Calculated properties

compound & space group & theory & result \\
\hline
VCrB2 (vanadium chromium boride) & Amm2 & r2SCAN & shortest B–B bond length 1.77 Å; nearest-neighbour bond length d(Cr–B) 2.18 Å; nearest-neighbour bond length d(V–B) 2.19 Å \\
Ba2CaCuNi2F14 & Cc & r²SCAN+U & nearest-neighbour bond length d(Ni–F) 1.77 Å; nearest-neighbour bond length d(Cu–F) 1.87 Å; nearest-neighbour bond length d(Ca–F) 2.26 Å; nearest-neighbour bond length d(Ba–F) 2.59 Å \\